According to HISS, interstitial oxygen near the interfaces of SiO$_2$ with the two polar faces of 4H-SiC (model 3) (2.8 Å into the amorphous SiO2 from interface 1, the Si face, (0001), of 4H-SiC against SiO2, bonded to 2 Si at charge 0, bonded to 2 Si at charge -2) (remark: one site in one model; the defect moves or rebonds away from this site; the same calculation in HSE06 missed its lab check) has a transition level above valence band of 4H-SiC (0/-1) of 1.65 eV.